DFT results

NO adsorbed at the bare TiN(111) surface terminated by Ti atoms, intact molecule, surface coverage 1.08 nm^-2 / RPBE (remark: the same calculation in r2SCAN+rVV10 missed its lab check; the slab's magnetism is unchecked) / adsorption energy, negative when adsorption is favourable: -4.49 eV
TaN [P-6m2] / DFT-r2SCAN (remark: not checked against measurements) / bulk ballistic conductance per unit area along [10-10] at 300 K: 0.0358 ×10¹⁵ S/m²
Si0.5Ge0.5(100)-(2×1) with the dangling bond of every dimer atom saturated by one H, C atom (in C5H3F6O2; bonded to H, O and 2 C) of reacted hexafluoroacetylacetone (enol) (turned into C5H3F6O2 (with H from the slab, on Si)), surface coverage 0.82 nm⁻² / r²SCAN ΔSCF on r²SCAN+rVV10 geometries (remark: not checked against measurements; one random arrangement of the alloy; other products may be lower) / BE(C 1s) minus that of C bonded to O and 2 C in H(hfac) gas with non-H neighbors at 1.23, 1.43 and 1.54 Å: -2.49 eV / initial-state part of the C 1s shift (relative to C bonded to O and 2 C in gaseous Hhfac, 1.23, 1.43 and 1.54 Å from its heavy neighbours): -0.98 eV / final-state (screening) part of the C 1s shift (relative to C bonded to O and 2 C in gaseous Hhfac, 1.23, 1.43 and 1.54 Å from its heavy neighbours): -1.51 eV
clean Cu(111), one impact of a neutral 35 eV Ar atom, normally incident on a substrate at 0 K, aimed 0.1 Å off the outermost copper atom, along a line 0.10 Å from top-layer copper and 1.36 Å from copper 2.1 Å beneath the top, when the projectile experiences its largest force / r²SCAN molecular dynamics (remark: one trajectory, not a mean) / force on the incident particle: 96.6 eV/Å / distance from the impinging particle to its closest copper neighbor: 1.31 Å / projectile depth coordinate measured from the host's highest atom (positive into the solid): -1.19 Å / kinetic energy E_kin of the bombarding particle: 4.93 eV
clean RuAl(110) slab, reacted SiI4 (split into ISi (on Ru) and 3 × I (on Ru)), surface coverage 1.00 nm⁻² / r²SCAN on r²SCAN+rVV10 geometries (remark: other products may be lower) / work function after adsorption: 4.62 eV
the aqueous cleavage of the Al-O bond of Al(OH)F(H2O)-OAl(OH)2(H2O) (a cluster model of Al2O3) by HF2⁻, 3 further explicit waters, etchant at 1 mol/L, a path on which the metal first binds the new group / ωB97M-V/SMD//B3LYP-D4 (remark: this method missed its lab check; includes the metal's uptake of water; the metal may hold too few waters; forms with a further bridge, which can be much lower, were left out) / electronic energy change on forming the reactant complex from the isolated reactants: -94.7 kJ mol⁻¹ / electronic energy of TS1 (Al–F bond formation and H transfer) relative to the separated reactants: -77.4 kJ mol⁻¹ / electronic energy of intermediate I1 (bond retained, non-aqua ligand newly attached to the metal) measured from the separated-reactant limit: -160.9 kJ mol⁻¹ / Eel(TS2, Al–F forming) − Eel(separated reactants): -118.0 kJ mol⁻¹ / electronic energy of the second intermediate (bond intact, new non-water ligand on the metal) relative to separated reactants: -180.2 kJ mol⁻¹ / relative electronic energy of TS3 (Al-O scission, separated reactants set to zero): -144.8 kJ mol⁻¹
ScRhGe [P-62m], r2SCAN-relaxed structure / r²SCAN+SOC + Boltzmann transport with a constant mean free path (remark: not checked against measurements) / transverse ordinary magnetoresistance Δρ/ρ0 (three-axis mean, B × mean free path = 100 T·nm): 2.0 % / transverse ordinary magnetoresistance Δρ/ρ0 (three-axis mean, B × mean free path = 1000 T·nm): 68 % / orbital magnetoresistance with field parallel to current (average of three axes, B times mean free path = 100 T nm): 1.1 % / orbital magnetoresistance with field parallel to current (average of three axes, B times mean free path = 1000 T nm): 29 %
CH4 on CH3/Mo(110) at a precoverage of 5.3 CH3/nm², cell cross-section 1.12 nm^2 / rev-vdW-DF2 (remark: this method missed its lab check on clean surfaces) / surface binding energy of the adsorbate, Eb (negative if bound): -0.13 eV / coverage-induced change in adsorption energy from the clean surface (positive if weaker): -0.01 eV
gas-phase ion-pair formation e⁻ + GeH2(OMe2) → GeH2⁻ + Me2O⁺ + e⁻ / r²SCAN-D4//ωB97X-D3(BJ) (remark: not checked against measurements) / 0 K thermochemical limit for the reaction: 8.94 eV
gaseous GeCl(NH2)3, name: triaminochlorogermane / B2GP-PLYP-D3(BJ)//ωB97X-D3(BJ) (remark: not checked against measurements) / vertical IP: 9.83 eV / adiabatic ionization potential: 8.97 eV / EA_adiab: 0.02 eV / vertical electron detachment energy of the anion: 2.25 eV
borophosphosilicate glass (Si28B6P4O75, B:P:Si = 3:2:14), one Xe atom, single-cell bottleneck in a ring containing 5 silicon, 2 boron and 7 oxygen atoms, center-to-nearest-atom distance 2.01 Å in the pristine glass, closest approach 2.71 Å between Xe and O / r²SCAN+rVV10 (remark: not checked against measurements; the glass is a bond-switching model; bonds of the glass change; counted from a lower form of the glass) / overall permeation barrier along the optimal minimum-energy path (MEP) through the glass, referenced to the isolated gas species: 3.45 eV / diffusion barrier (highest point on the lowest-barrier path through the glass, relative to the lowest-energy site): 3.58 eV / zero-point contribution to the permeation barrier: 0.02 eV
α-quartz SiO2 [P3221], P on Si's site, charge 0, spin 1/2, about C2 symmetry, nucleus: Si with 4 O at 1.60 to 1.63 Å, 3.06 Å from the atom with the most spin, mean of 2 alike / PBEsol on HSE06 geometries (remark: this charge is never the stable one; the isotropic part lacks core polarization) / Fermi-contact hyperfine coupling a for silicon-29: -0.34 MHz / ²⁹Si dipolar hyperfine coupling T (A∥ = a_iso + 2T): 0.29 MHz
freestanding (100)-oriented monoclinic HfO2 (P21/c) thin film with a thickness of 6 cation layers, HCl adsorbed on both faces, 1 per 27 Å² on each / r²SCAN+rVV10 (remark: not checked against measurements) / effective coordination number in cation layer 1 from the surface, averaged over both faces: 5.9 / effective coordination number in cation layer 2 from the surface, averaged over both faces: 6.7 / effective coordination number in cation layer 3 from the surface, averaged over both faces: 6.8
amorphous indium-gallium oxide (1:1 In:Ga), Ga atom (bonded to 5 O; 3.61 Å from the defect) at interstitial H (charge -1; as H on metal; nearest metals Ga at 1.7 Å, In at 2.0 Å, Ga at 3.3 Å, In at 3.3 Å and In at 3.4 Å) / DFT-r2SCAN (remark: not checked against measurements; a learned potential made the glass; usually not the lowest form at this charge; without the cell's charged background, about 0.2 eV higher per unit of positive charge; with the core hole its sign may differ) / Ga 1s binding energy shift in the initial-state approximation, relative to the Ga mean in the pristine film: -0.02 eV / Ga 1s binding energy shift without final-state effects, relative to the same atom in the absence of the defect: -0.15 eV
gas-phase dissociative ionization e⁻ + Ti(NH2)3(NMe2) → Ti(NH2)2(NMe2)⁺ + NH2 + 2 e⁻ / r²SCAN-D4//ωB97X-D3(BJ) (remark: not checked against measurements) / 0 K thermochemical limit for the reaction: 9.56 eV
H3O⁺-assisted Si–O bond scission of Si(OH)2F-OH by aqueous HF, 3 more waters included explicitly, 1 mol dm⁻³ etchant with its components already associated, proceeds associatively / r²SCAN-D4/SMD//B3LYP-D4 (remark: this method missed its lab check) / ΔGRC relative to isolated reactants (T = 25 °C): 18.4 kJ mol⁻¹ / Gibbs free energy of the first transition state (Si-F bond formation and H transfer) relative to the separated reactants at 25 °C: 43.7 kJ mol⁻¹ / relative free energy ΔG of the adduct IM1 at 25 °C (separated reactants taken as zero): 25.4 kJ mol⁻¹ / ΔG(IM2) relative to isolated reactants (adduct, T = 25 °C): 12.4 kJ mol⁻¹ / free energy at 25 °C of the third activated complex (cleavage of the Si-O bond) with the separated reactants taken as zero: 24.4 kJ mol⁻¹ / Gibbs free energy of the product complex relative to the separated reactants at 25 °C: 0.1 kJ mol⁻¹